Computed values

| Compound | Space group | Method | Result |
|---|---|---|---|
| Zn4S3Se | P-4m2, no. 115 | DFT-PBEsol | bulk modulus B 75 GPa |
| Ba3Bi2O7 | I4/mmm, no. 139 | MACE-MPA-0 (machine-learned potential) | G_H 47.01 GPa; isotropic Young's modulus in the Voigt–Reuss–Hill (VRH) scheme 121.0 GPa; C11 176.7 GPa; C12 40.18 GPa; C13 58.03 GPa; C33 188.8 GPa |